clean GaSb(110) with adsorbed CH4, undissociated, 0.63 molecules/nm²
functional: r²SCAN+rVV10
shortest nonbonded distance from adsorbate C to surface Ga: 3.29 Å
largest change in C-H bond length on adsorption: 0.004 Å